Simulation summary

[rev-vdW-DF2] solid Al(C2H6Te)Cl3 (C2H6Te has SMILES C[Te]C), molecular crystal, space group Pbcm, 4 formula units per primitive cell: mean Al-Cl bond length = 2.148 Å, mean Al-Te bond length = 2.711 Å, shortest intermolecular Cl-H contact = 2.81 Å, shortest intermolecular Cl-C contact = 3.46 Å, shortest intermolecular C-C contact = 3.57 Å, shortest intermolecular Te-Al contact = 4.00 Å
[rev-vdW-DF2] crystalline Al(C₇H₁₃N)Cl₂H (C₇H₁₃N SMILES: C₁CN₂CCC₁CC₂), molecular crystal, space group P21/c, hypothetical packing copied from the Ga analogue: mean Al-Cl bond length = 2.162 Å, mean Al-N bond length = 1.981 Å, shortest intermolecular H-H contact = 2.10 Å, shortest intermolecular Cl-H contact = 2.73 Å, shortest intermolecular C-H contact = 2.79 Å, shortest intermolecular Al-C contact = 4.32 Å